Simulation summary

Formula	Space group	Functional	Result
GeS	P213	DFT (r2SCAN)	net magnetic moment μ 0.00 μB/atom
thallium palladium titanium oxide TlPd2TiO5	P4mm	DFT (r2SCAN)	net magnetic moment μ 0.00 μB/atom
ZrNiSi	F-43m	the relaxation of a second structure type (r2SCAN)	change in DFT band gap on transformation to the ZrBeSi-type structure -0.95 eV; change in volume ΔV/V_0 upon adopting the ZrBeSi prototype structure -5.0 %
sulfur monoxide	R-3	r2SCAN+rVV10	cell volume per atom 20.9 Å³/atom
titanium vanadium iron antimonide Ti3VFe4Sb4	P-43m	DFT (r2SCAN)	cell volume per atom 17.7 Å³/atom
bismuth aluminum ruthenium telluride BiAlRuTe5	Pmn21	r2SCAN+rVV10	formation enthalpy -0.35 eV atom⁻¹
intermetallic MnFeGa	P63/mmc	DFT (r2SCAN)	formation enthalpy -0.10 eV atom⁻¹
Ta3Fe2Si	C2	DFT (r2SCAN)	mass per unit volume 13.11 g/cc; energy above the convex hull of competing phases 31 meV atom⁻¹; atomisation energy per atom 6.64 eV atom⁻¹; DOS at the Fermi level 0.59 per eV per atom